We ran DFT-r2SCAN on Mg3ZrPd4 in P4/mmm and found that its mean Bader charge (Mg) is 1.58 e, its mean Bader charge (Zr) is 1.49 e and its mean Bader charge (Pd) is -1.56 e.

When CClPu in C2/m, #12 is calculated with r2SCAN+rVV10, the mean Bader charge (Pu) is 1.77 e, the mean Bader charge (C) is -1.06 e and the mean Bader charge (Cl) is -0.71 e.

When the cesium calcium lead fluoride Cs4CaPb3F12 in Im-3m, #229 is calculated with DFT-r2SCAN, the mean Bader charge (Cs) is 0.92 e, the mean Bader charge (Ca) is 1.67 e, the mean Bader charge (Pb) is 1.58 e and the mean Bader charge (F) is -0.84 e.

When the Ga-Al compound Ga2Al in Cmmm, #65 is calculated with DFT-r2SCAN, the mean Bader charge (Ga) is -0.31 e and the mean Bader charge (Al) is 0.62 e.

We ran r2SCAN+U+rVV10 on Ni(NO3)2·4H2O in P-1 and found that its mean Bader charge (N) is 0.90 e, its mean Bader charge (H) is 0.64 e, its mean Bader charge (Ni) is 1.43 e and its mean Bader charge (O) is -0.84 e.

We ran DFT-r2SCAN on the Y-Pd-Bi compound Y3Pd12Bi in P4/mmm, #123 and found that its mean Bader charge (Y) is 1.74 e, its mean Bader charge (Pd) is -0.49 e and its mean Bader charge (Bi) is 0.71 e.

We ran DFT-r2SCAN on the Ca-Pd-Au compound CaPd4Au8 in I4/mmm, #139 and found that its mean Bader charge (Ca) is 1.54 e, its mean Bader charge (Pd) is -0.02 e and its mean Bader charge (Au) is -0.18 e.

When C2InSY4 in P-6m2, #187 is calculated with DFT-r2SCAN, the mean Bader charge (Y) is 1.80 e, the mean Bader charge (In) is -1.11 e, the mean Bader charge (C) is -2.31 e and the mean Bader charge (S) is -1.46 e.

When C2N2O2Sr in R3c, #161 is calculated with DFT-r2SCAN, the mean Bader charge (Sr) is 1.69 e, the mean Bader charge (C) is 1.85 e, the mean Bader charge (O) is -1.34 e and the mean Bader charge (N) is -1.36 e.

We ran DFT-r2SCAN on the potassium gadolinium palladium oxide KGdPdO3 in C2/m, #12 and found that its mean Bader charge (K) is 0.82 e, its mean Bader charge (Gd) is 2.12 e, its mean Bader charge (Pd) is 0.76 e and its mean Bader charge (O) is -1.23 e.

We ran DFT-r2SCAN on the La-Ag-Au compound La4Ag3Au in Pm, #6 and found that its mean Bader charge (La) is 1.31 e, its mean Bader charge (Ag) is -1.21 e and its mean Bader charge (Au) is -1.63 e.

When Y6Sb2As3Te in C2/m is calculated with r2SCAN+rVV10, the mean Bader charge (Y) is 1.77 e, the mean Bader charge (Sb) is -1.75 e, the mean Bader charge (As) is -1.90 e and the mean Bader charge (Te) is -1.41 e.